DFT results

Q: What does r2SCAN+rVV10 give for tetragonal mercury telluride (HgTe) in No. 136?
A: The mass density is 7.42 g/cm^3, the formation energy with respect to competing phases is 57 meV atom⁻¹, the atomization energy per atom is 1.73 eV atom⁻¹ and the density of states at the Fermi level is 0.00 per eV per atom.
As measured, HgTe (F-43m) has a cohesive energy of 1.6 eV per atom (298 K). As measured, HgTe (zincblende, F-43m) has a density of 8.2 g/cm³.

Q: What does r2SCAN give for Hf4CN3 in R-3m?
A: The heat of formation is -1.70 eV atom⁻¹.

Q: What does r2SCAN give for monoclinic Cd₄GeTeS₅ in No. 9?
A: The mean atomic volume is 25.7 Å3/atom.

Q: What does r2SCAN give for Pd5AgHg2 in P4/mmm?
A: The modulus of rigidity is 30 GPa and the Young's modulus (Y) is 83 GPa.

Task: estimate the a thermal average over PBEsol's bands (fitted to HSE06's, with spin-orbit coupling) result for trigonal Bi₂TeSe₂ in No. 164 (carriers: holes).
Answer: m*_h,cond (HSE06 bands) 0.902 m0

Task: estimate the r2SCAN result for wurtzite MgS.
Answer: heat of formation -1.65 eV atom⁻¹
Measurements on MgS (Fm-3m) find a formation enthalpy of -84.39 kcal/mol (298 K).

Task: estimate the HSE06 result for triclinic magnesium mercury arsenide (MgHg₃As₁₆) in No. 1.
Answer: calculated band gap E_g 0.99 eV

Q: What does r2SCAN give for orthorhombic hafnium vanadium tungsten oxide (Hf₂V₂WO₁₂) in No. 60 (remark: with a line 98% as strong at 764 cm⁻¹)?
A: The wavenumber of the most intense infrared absorption band is 788 cm-1.

Task: estimate the r2SCAN result for hexagonal sodium tantalum sulfide (NaTaS₂) in No. 187.
Answer: K_0 88 GPa

Task: estimate the r2SCAN with the coupling to phonons result for rhombohedral Zr₂BS in No. 166 (spin-orbit: if heavy).
Answer: linear specific heat coefficient γ_el (r2SCAN, incl. any SOC correction) 3.96 mJ/(mol K²)

Task: estimate the r2SCAN result for a (112̄0) slab of rhombohedral cesium tantalum fluoride (CsTaF₆) in No. 148.
Answer: surface formation energy 0.11 J m-2

Task: estimate the r2SCAN+rVV10 result for Hg8Mo3O13 in P-1.
Answer: calculated band gap E_g 1.60 eV